DFT results

At the r²SCAN+rVV10 level, the (110) face of Zn4Pt5W (P4/mmm) (thickness t = 7.9 Å) shows a density of states within about 0.2 eV of the Fermi level of 0.452 states/eV per atom.